We ran r2SCAN ΔSCF on r2SCAN+rVV10 geometries on a surface Al atom (bonded to 5 O, and to O of the adsorbate; 1.7 Å below the adsorbate-free surface's top heavy atom) beside intact adsorbed acetic acid on OH-terminated α-Al2O3(1-102) with terminal and bridging OH densities of 4.1 and 4.1 nm⁻², respectively (coverage 0.82 × 10¹⁴ cm⁻²) (remark: its calibration, in a metal, may not carry over; a bond of the surface opens) and found that its Al 2p3/2 core-level binding energy (CLBE, from the surface's pre-adsorption vacuum level, aligned to one measured peak) is 78.93 eV.